SiO2(101) (α-cristobalite, 4.9 single silanols/nm²), band of the Si-O stretch of OH bonded to Si (mixed with the bend of OH bonded to Si; motion of the slab's own bonds; the higher in wavenumber of 2 such; 2 modes per cell) at the reacting site after the step O-H* + SiMe3(OMe) → O-SiMe2(OMe)* + CH4, A_cell = 1.6 nm² by r2SCAN+rVV10 (remark: such values missed their lab check in r2SCAN+rVV10; the product may have lower forms) → intensity-weighted harmonic frequency ΣI_iω_i/ΣI_i 981 cm-1, harmonic vibrational frequency upon H-to-D isotopic substitution 949 cm-1
bare TiN(100), band of the antisymmetric Ti-N stretch of N bonded to Hf and five Ti (one mode per cell) at the reacting site after the step HfCl4 → HfCl3* + Cl*, 1.2 nm² cell by PBEsol (remark: such values missed their lab check in r2SCAN+rVV10; the product may have lower forms) → harmonic wavenumber 479 cm-1